First-principles data

With r2SCAN molecular dynamics, we obtain for one impact of a neutral 25 eV Ar atom on hydroxylated monoclinic HfO2(-111), with 2.3 terminal OH and 2.3 bridging OH per nm², after 3.1 exchanges per nm² of OH for Cl (incident along the normal, aimed at a point 0.1 Å from the highest Hf atom, on a line that passes 1.87 Å from O at the top and 0.10 Å from Hf 1.0 Å below the top, slab at 0 K, depths below the host's highest atom, negative above it) (remark: one trajectory, not a mean) an instantaneous depth of the bombarding particle 36.8 fs into the trajectory of -0.60 angstrom, an instantaneous depth of the bombarding particle 47 fs into the trajectory of -1.19 angstrom, an instantaneous depth of the bombarding particle 56 fs into the trajectory of -1.80 angstrom, an instantaneous depth of the bombarding particle 65 fs into the trajectory of -2.41 angstrom and an instantaneous depth of the bombarding particle 74 fs into the trajectory of -3.02 angstrom.

Calculations on a surface O atom (bonded to Si, and to Si of the adsorbate; 0.8 Å below the adsorbate-free surface's top heavy atom) beside reacted SiCl4 (split into Cl3Si (on O) and CH3Cl (with CH3 from the slab, with no bond to the surface)) on α-cristobalite SiO2(101) with 4.9 OCH3 per nm² (coverage 0.61 per nm²) with PBEsol ΔSCF on r2SCAN+rVV10 geometries (remark: its lab check passed, but had no case like this; other products may be lower) yield an O 1s core-level binding energy (CLBE, from the surface's pre-adsorption vacuum level, aligned to one measured peak) of 537.43 eV and an O 1s core-level shift with respect to the substrate line of 0.57 eV.